crystal & space group & case & functional & remark & result \\
\hline
MgSiO$_3$ post-perovskite & - & - & py-sc-fermi, on r2SCAN's energies with HSE06's band edges & or less & log10 of the free electrons per cm³ at 300 K 0.00 \\
MgZnSnO$_4$ & Imma & put: In, on: Mg, density: saturated, kelvin: 300, level: hse06-edges & py-sc-fermi, on r2SCAN's energies with HSE06's band edges & - & log10 of the free electrons per cm³ at 300 K 15.9; log10 of the dissolved donor atoms per cm³ 19.1; Fermi level at 300 K, below the conduction-band bottom 0.16 eV \\
Zn2Te3O8 & C2/c & - & py-sc-fermi, on r2SCAN's energies with HSE06's band edges & or less & log10 of the free electrons per cm³ at 300 K 0.00 \\